Simulation summary

With DFT-r2SCAN, we obtain for Sc₆InGa (P4/mmm, no. 123) an electron occupation of the 3d subshell per scandium atom of 1.8, a centroid of the occupied Sc 3d PDOS (EF = 0) of -1.09 eV, an electron occupation of the 5s subshell per indium atom of 1.2, a centroid of the occupied In 5s PDOS (EF = 0) of -5.93 eV, an electron occupation of the 5p subshell per indium atom of 2.9 and a centroid of the occupied In 5p PDOS (EF = 0) of -1.93 eV. Calculations on YTa₂Al₄ (I4/mmm, no. 139) with DFT-r2SCAN yield a reflectivity at 450 nm of 56 %, a reflectivity at 550 nm of 51 %, a reflectivity at 633 nm of 50 % and a reflectivity at 650 nm of 49 %. Calculations on C₁₀H₁₀Cl₂ (P2₁, no. 4) with r²SCAN with spin–orbit coupling yield a SOC-induced valence-band spin splitting of 0.00 meV and a spin-splitting energy ΔE (CB) of 1 meV. With r²SCAN shifted to the HSE06 gap, we obtain for Ba2VS3F2 (Pnma) a refractive index along the a axis at 589 nm of 2.28, a refractive index n along [010] at λ = 589 nm of 2.34 and a refractive index nc at 589 nm of 2.17. Calculations on Ba₃Al₂Bi₄ (C2/c, no. 15) with r²SCAN+rVV10 yield a c-axis hole effective mass of 0.12 m_0, a mh* along a of 0.71 m_0 and a hole effective mass along the b axis of 0.82 m_0. With r²SCAN shifted to the HSE06 gap, we obtain for RbCd₂F₅ (Immm, no. 71) a direct absorption onset at α = 1 μm⁻¹ of 5.98 eV, a calculated E_onset − Eg of 0.45 eV, a direct absorption onset at α = 10 μm⁻¹ of 6.94 eV, a direct optical absorption coefficient α at λ = 589 nm of 0.00 per μm and an ideal solar cell efficiency for a 0.5 μm thick absorber with direct absorption only of 0.0 %. Calculations on IrPdGa₂ (P4/mmm, no. 123) with DFT-r2SCAN yield a color coordinate L* of 76, a CIELAB a* (+ red, − green) of -2, a b* of 6 and a chroma in the CIE L*a*b* colour space of 6. With r²SCAN+U, we obtain for Sr2Co(SeO3)2Cl2 (P21/c) an elastic stiffness C44 of 34.1 GPa, an elastic stiffness C55 of 27.3 GPa, an elastic stiffness C66 of 37.1 GPa, an elastic stiffness C15 of -9.8 GPa, an elastic stiffness C25 of 6.7 GPa and an elastic stiffness C35 of 0.3 GPa.